First-principles data

In4GaAlAs6 [P1] was studied in GGA-PBE, where its calculated largest Eg near the Fermi energy equals 0.274 eV and its calculated gap between the highest occupied and lowest unoccupied levels equals 0.274 eV.
Hg substituting for Li in NaLiNb2O6 [R3] (1 in 4) was studied in LAK, where its calculated largest Eg near the Fermi energy equals 3.243 eV and its calculated gap between the highest occupied and lowest unoccupied levels equals 0.000 eV.